Task: estimate the r2SCAN+rVV10 result for the reaction Si-CH3 + H2 → Si-H + CH4 of one molecule with one Si-CH3 bond in amorphous SiCN:H with a hydrogen content of 39 at.% (simulation cell Si36N22C28H54) (at one 1.88 Å bond picked as typical, with the attacked Si bonded to 4 C, and the leaving C to 3 H and 1 Si at angles of 107°, 113° and 115° to the bond, with the molecule beside it, before it reacts) (remark: the glass is a bond-switching model).
Answer: interatomic distance from the attacked Si center to the leaving-group C 1.88 Å, distance between the attacked Si and the attacking H of the molecule 5.13 Å, distance between the molecule's attacking and transferred hydrogen atoms 0.75 Å and C(leaving)–H(transferred) distance 3.98 Å

Task: estimate the B2GP-PLYP-D3(BJ)//ωB97X-D3(BJ) result for gaseous Zn(NMe2) (name: (dimethylamido)zinc) (remark: not checked against measurements).
Answer: IP_vert 7.51 eV, adiabatic ionisation potential (AIP) 7.25 eV, vertical electron affinity (VEA) 1.15 eV, adiabatic electron affinity Eea 1.35 eV and negative-ion vertical detachment energy 1.55 eV

Q: What does rev-vdW-DF2 give for the reaction Ru(C6H6)* + O* → Ru* + cyclo[CH(O)CHCHCHCHCH]* on Ru(10-11) (remark: this method missed its lab check; the saddle is only one stage's, and another may be higher; DFT didn't follow the whole path)?
A: The activation barrier from reactants adsorbed at infinite separation is 2.28 eV.

Task: estimate the r²SCAN result for the complex formed by magnesium substituting for silicon and a nitrogen vacancy in β-Si3N4 (charge state +1, at the N site with 3 Si neighbors at 1.73 Å).
Answer: net atomic charge from Bader analysis for one N atom 2.2 Å from the center of the defect -2.28 e, N Bader charge (mean of 2 atoms, 2.3 Å from defect centre) -2.29 e, net atomic charge from Bader analysis for one N atom 2.8 Å from the center of the defect -2.30 e, N Bader charge (mean of 2 atoms, 2.9 Å from defect centre) -2.31 e, mean net Bader charge of 2 silicon atoms located 3.0 Å from the center of the defect (algebraically lower of 2 site types there) 2.95 e and average Bader charge of 2 Si atoms 3.0 Å from the defect center (higher-valued of 2 types at that distance) 3.09 e

Task: estimate the r²SCAN result for an O atom (bonded to 1 In and 2 Ga; 2.80 Å from the defect) at interstitial H (charge -1; as H on metal; nearest metals In at 1.8 Å, Ga at 2.3 Å, Ga at 2.7 Å, Zn at 2.8 Å and Zn at 3.0 Å) in non-crystalline In–Ga–Zn oxide with [In]:[Ga]:[Zn] = 4:2:3 (remark: such values missed their lab check; a learned potential made the glass; usually not the lowest form at this charge).
Answer: ¹⁷O quadrupole coupling constant (C_Q) 4.73 MHz and electric-field-gradient (EFG) asymmetry η 0.25

Q: What does LAK on r2SCAN geometries give for an O atom (bonded to 2 In, 1 Ga and 1 Zn; 3.01 Å from the defect) at an O vacancy (charge 0; the missing O was bonded to 3 In; nearest metals In at 1.7 Å, In at 1.8 Å, In at 2.1 Å, Zn at 3.1 Å and In at 3.2 Å) in amorphous form of InGaZnO4 (remark: such values missed their lab check; a learned potential made the glass)?
A: The ¹⁷O quadrupole coupling constant (C_Q) is 2.48 MHz.

Task: estimate the rev-vdW-DF2 result for Ni 4-atom cluster on α-cristobalite SiO2(101) with 4.9 F per square nanometre (lowest-energy isomer identified, without surface reaction) (remark: the same calculation in r2SCAN+rVV10 missed its lab check; an atom lies within the surface; includes the cost of raising sunken adatoms to the surface; rests on an intact structure that is metastable against reacting with the surface).
Answer: adatom detachment energy (one atom, final state an isolated adatom) 2.29 eV

Task: estimate the ωB97X-D3(BJ) result for gaseous InClI2⁻ (doublet, anion of: chlorodiiodoindium).
Answer: harmonic frequency ω_1 (of 6 modes, lowest first) 43 1/cm, harmonic frequency ω_2 (of 6 modes, lowest first) 65 1/cm, harmonic frequency ω_3 (of 6 modes, lowest first) 77 1/cm, harmonic frequency ω_4 (of 6 modes, lowest first) 167 1/cm, harmonic frequency ω_5 (of 6 modes, lowest first) 187 1/cm and harmonic frequency ω_6 (of 6 modes, lowest first) 294 1/cm

Task: estimate the PBEsol on HSE06 geometries result for the complex formed by substitutional selenium and a monovacancy in diamond cubic Si (Fd-3m) (charge +1, spin 1/2, about Cs symmetry, nucleus: Si with 4 Si at 2.34 to 2.38 Å, 5.92 Å from the atom with the most spin, mean of 2 alike) (remark: the isotropic part lacks core polarization).
Answer: ²⁹Si Fermi contact term -15.0 MHz and silicon-29 dipolar hyperfine coupling constant (A∥ − A_iso)/2 -3.44 MHz

Task: estimate the r2SCAN+rVV10 result for the reaction [C6H5S]* + Ru(tmm)(CO)3 → [C6H5S]Ru(tmm)(CO)2* + CO (Ru(tmm)(CO)3 = tricarbonyl(trimethylenemethane)ruthenium) at a full inhibitor layer of benzenethiol (bound by PhSH → C6H5S* + ½ H2; 2.8 per nm²), less one molecule per cell, on clean TiN(100) (1.78 nm² supercell) (remark: an unconfirmed saddle).
Answer: r‡(Ru–S) for the reacting atoms 3.23 Å and r‡(Ru–C) for the reacting atoms 2.97 Å

Task: estimate the r2SCAN-D4//ωB97X-D3(BJ) result for the gas-phase dissociative ionization e⁻ + CF2Cl → CFCl + F⁺ + 2 e⁻ (remark: not checked against measurements).
Answer: thermodynamic energy threshold E_thr at 0 K 21.77 eV

Task: estimate the ωB97M-V//ωB97X-D3(BJ) result for the gas-phase silylation MoF5 + Si2H6 → Mo(SiH3)F4 + SiH3F.
Answer: Eckart κ(T) for the highest transition state at T = 100 °C 1, Eckart κ(T) for the highest transition state at T = 200 °C 1, Eckart κ(T) for the highest transition state at T = 300 °C 1 and Eckart κ(T) for the highest transition state at T = 400 °C 1

Task: estimate the dielectric-dependent range-separated hybrid r2SCAN result for substitutional Bi on the Sn site in freestanding 1T-SnSe2 monolayer (remark: such values missed their lab check).
Answer: (0/+1) defect level above the top of the valence band 0.80 eV, donor ionization energy (0/+1) 1.56 eV, Fermi-level position of the +1/0 charge-state transition, with the vacuum level as zero -6.25 eV, acceptor ionization energy (-1/0) 1.17 eV, (-1/0) defect level below the bottom of the conduction band 1.19 eV and Fermi-level position of the 0/-1 charge-state transition, with the vacuum level as zero -5.88 eV

Q: What does HSE06-D3(BJ)//r2SCAN+rVV10 give for the reaction Zn(OCH3)2* + 2 H* (on O) → Zn vacancy holding 2 H + Zn(OCH3)2(g) at a top Zn atom (originally bonded to 3 O) on bare wurtzite ZnO(10-10) (1.34 nm² cell) (remark: not checked against measurements)?
A: The desorption energy of the etching product is 3.68 eV.

Q: What does DD-RSH-CAM give for the silicon interstitial in zinc-blende GaSb (F-43m) (remark: an unsure finite-size correction; a lower state may be missing; spin-orbit coupling matters here, and is left out; a charge may not be stable; this method missed its lab check)?
A: The acceptor ionization energy (-1/0) is 0.96 eV and the (-1/0) defect level below the bottom of the conduction band is 0.05 eV.

Q: What does ωB97M-V//ωB97X-D3(BJ) give for the gas-phase oxidative addition Mo(CH2CHCH2)Cp(CO) + CH3CH2I → Mo(CH2CHCH2)(C2H5)CpI(CO) (remark: this method missed its lab check on transition metals' reaction enthalpies)?
A: The ΔH_rxn at 298 K is -101.7 kJ/mol, the molar Gibbs energy change on reaction at 100 °C and a pressure of 1 bar is -26.7 kJ/mol, the molar Gibbs energy change on reaction at 200 °C and a pressure of 1 bar is -6.6 kJ/mol, the molar Gibbs energy change on reaction at 300 °C and a pressure of 1 bar is 13.4 kJ/mol and the molar Gibbs energy change on reaction at 400 °C and a pressure of 1 bar is 33.2 kJ/mol.

Task: estimate the r2SCAN-D4/SMD//B3LYP-D4 result for the aqueous cleavage of the B-O bond of B(OH)2-OSi(OH)3 (a cluster model of borosilicate glass) by OH⁻ with N(CH3)4⁺ (associative mechanism, 3 additional explicit waters, preformed etchant complex at 1 mol/L) (remark: this method missed its lab check).
Answer: ΔG of the reactant complex vs. separated reactants (25 °C) -34.3 kJ/mol, activation free energy ΔG‡ from the isolated reactants to TS1 at 25 °C (H transfer with formation of the B-O bond) 0.4 kJ/mol, free energy of the adduct intermediate relative to the isolated reactants at 25 °C -34.2 kJ/mol, free energy of the second transition state (B–O bond breaking) relative to the isolated reactants at 25 °C -0.7 kJ/mol and G(product complex) − G(separated reactants) at 25 °C -36.7 kJ/mol

Task: estimate the r2SCAN + SOC result for Ag3Sb (Pmmn) (r2SCAN-optimized geometry with lattice parameters a < c < b).
Answer: areal ballistic conductance for transport normal to the (001) plane 0.201 ×10¹⁵ S/m², areal ballistic conductance for transport normal to the (100) plane 0.262 ×10¹⁵ S/m², areal ballistic conductance for transport normal to the (010) plane 0.216 ×10¹⁵ S/m², areal ballistic conductance for transport normal to the (110) plane 0.253 ×10¹⁵ S/m², areal ballistic conductance for transport normal to the (101) plane 0.247 ×10¹⁵ S/m² and areal ballistic conductance for transport normal to the (011) plane 0.215 ×10¹⁵ S/m²

Task: estimate the rev-vdW-DF2//r2SCAN+rVV10 result for BH3 adsorbate on a clean TiO2(101) substrate (anatase phase) (molecular adsorption, coverage 0.86 nm⁻²) (remark: not checked against measurements; counts from the monomer, though the vapour can be largely dimers).
Answer: binding energy to the surface (negative if bound) -1.46 eV

Task: estimate the r2SCAN + Landauer transport result for the (10-14)[1-210] symmetric tilt grain boundary in AlB2-type TiB2 (remark: this method missed its lab check on pure metals' clean boundaries).
Answer: areal resistance 5.24 fΩ m², mean electron reflectance 61.3 % and G/A (Landauer) 0.1170 ×10¹⁵ S/m²

Q: What does r2SCAN+rVV10 give for a C atom (bonded to F, and to 3 Ir of the surface) of intact adsorbed CF on bare Ir(111) slab (adsorbate coverage of 0.98 per nm²)?
A: The length of the C–F bond is 1.32 Å, the shortest C–Ir bond length to the surface is 2.00 Å, the length of the longest bond from carbon to surface iridium is 2.01 Å and the z coordinate relative to the highest non-hydrogen atom of the slab without adsorbate is 1.3 Å.

Task: estimate the ωB97X-D3(BJ) result for gaseous TaMeCl4⁻ (doublet, anion of: tetrachloro(methyl)tantalum).
Answer: Hirshfeld charge of the tantalum atom 0.43 e, total Hirshfeld charge of the methyl group -0.22 e, least positive Hirshfeld charge at a single Cl center -0.34 e, maximum Hirshfeld atomic charge q_max(Cl) -0.25 e, Hirshfeld atomic spin population of tantalum 0.79 and Hirshfeld spin on the Me ligand 0.04

Q: What does harmonic transition-state theory on r2SCAN+rVV10//rev-vdW-DF2 give for the reaction CHC(O)CH2O* → CHC(O)CHO* + H* on Cu(111) (remark: the same calculation in rev-vdW-DF2 missed its lab check on barriers)?
A: The log10(kf/s⁻¹) at 200 °C is 2.5, the log10(kf/s⁻¹) at 300 °C is 4.5, the log10(kf/s⁻¹) at 400 °C is 5.8 and the log10 kb (s⁻¹ per site, unit coverages) at 300 °C is 5.5.

Q: What does ωB97M-V//ωB97X-D3(BJ) give for the gas-phase fragmentation pathway [WS]⁻ → [S]⁻ + W (remark: not checked against measurements; includes a large, rough spin-orbit shift; a ground state's spin is unsure)?
A: The fragmentation energy at 0 K is 4.57 eV.

Q: What does RPBE//PBE0-D3(BJ) give for the gas-phase reaction SiCl3OCH(CH2N(CH3)2)(CH3) → CH3N(CH2)CH3 + SiCl3OCHCH3 (remark: not checked against measurements)?
A: The enthalpy of reaction at 298 K is 249.5 kJ/mol.

Q: What does HSE06 give for Ti substituting for Mo in free-standing monolayer 2H-MoS2 (remark: such values missed their lab check)?
A: The (0/+1) defect level above the top of the valence band is -0.02 eV, the donor ionization energy (0/+1) is 2.24 eV, the Fermi-level position of the +1/0 charge-state transition, with the vacuum level as zero is -6.39 eV, the acceptor ionization energy (-1/0) is 0.91 eV, the (-1/0) defect level below the bottom of the conduction band is 1.31 eV and the Fermi-level position of the 0/-1 charge-state transition, with the vacuum level as zero is -5.46 eV.

Q: What does PBE0-D3(BJ)//ωB97X-D3(BJ) give for the reaction C2F4(g) → C2F3(g) + F(g) (parent molecule: tetrafluoroethylene) (remark: not checked against measurements)?
A: The bond dissociation energy at 0 K is 5.35 eV.

Q: What does rev-vdW-DF2//r2SCAN+rVV10 give for rutile SnO2(110) fluorinated to 4.7 terminal and 4.7 bridging F/nm² and then modified by replacing 0.8 O/nm² at 2 F per O removed (1.29 nm² surface cell) (remark: a rebuilt layer, which a real surface needn't reach; sensitive to the slab's thickness)?
A: The vacuum level shift relative to the unmodified surface, referenced to the electrostatic potential deep in the slab is -0.28 eV.

Q: What does detailed balance with unit sticking on rev-vdW-DF2 give for Co(CO)4 on Co/Si-terminated CoSi2(110) (remark: this method missed its lab check on binding energies; a pose with a barely broken bond is lower; some starts fell apart, so it may be short-lived)?
A: The log10(k_des/s⁻¹) at 200 °C is 0.3, the log10(k_des/s⁻¹) at 300 °C is 3.6 and the log10(k_des/s⁻¹) at 400 °C is 5.8.

Task: estimate the DD-r2SCAN result for Mn on Si's site in Si2N2O (Cmc21) (in its lowest form at each charge) (remark: the supercell may bias an open shell's anisotropy; not checked against measurements).
Answer: lowest principal value of the force dipole tensor at defect charge q = 0 (positive when it dilates the crystal) 0.4 eV, middle principal value of the elastic dipole tensor Pij at q = 0 (positive = expands the crystal) 2.4 eV and largest eigenvalue of the defect force-dipole tensor at charge 0 (positive when the defect expands the lattice) 9.2 eV

Task: estimate the r2SCAN-D4//PBE0-D3(BJ) result for the gas-phase reaction Ir(acac)(cod) → Ir(cod) + acac (acac: acetylacetonate, cod: 1,5-cyclooctadiene) (remark: not checked against measurements).
Answer: enthalpy of reaction at 298 K 491.1 kJ/mol

Q: What does r2SCAN on r2SCAN+rVV10 geometries give for Zr-doped 180° (100) domain wall (Zr on the Hf site) in the polar orthorhombic Pca2_1 phase of HfO2 (with the tetragonal pattern reversed and the polar layers in register, charge 0, defect at (0, 0, 0) of the non-polar parent's cell, one defect per 51 Å² of wall) (remark: not checked against measurements)?
A: The domain-wall binding energy of the defect (positive = bound) is 0.036 eV and the magnitude of the defect energy difference between the two domains is 0.000 eV.